single copper adatom at an A-type step, with its square microfacet, on Rh(111) by transition-state theory on PBEsol (remark: the same calculation in r2SCAN+rVV10 missed its lab check on barriers) → single-path rate of adatom descent at the step via the hopping mechanism at 25 °C 77000 s⁻¹, single-path rate of adatom descent at the step via the hopping mechanism at 100 °C 2.4e+06 s⁻¹, single-path rate of adatom descent at the step via the hopping mechanism at 250 °C 1.2e+08 s⁻¹, single-path rate of adatom descent at the step via the hopping mechanism at 400 °C 1.1e+09 s⁻¹
one adsorbed Cu atom at an A-type step (square microfacet) of Cu(111) with an alternating Cu–Ti step edge by transition-state theory on RPBE with PBEsol's prefactor (remark: the same calculation in r2SCAN+rVV10 missed its lab check on barriers; the added element's arrangement is assumed) → single-path rate of adatom descent at the step via the hopping mechanism at 25 °C 2.6e+07 s⁻¹, single-path rate of adatom descent at the step via the hopping mechanism at 100 °C 2.7e+08 s⁻¹, single-path rate of adatom descent at the step via the hopping mechanism at 250 °C 3.8e+09 s⁻¹, single-path rate of adatom descent at the step via the hopping mechanism at 400 °C 1.7e+10 s⁻¹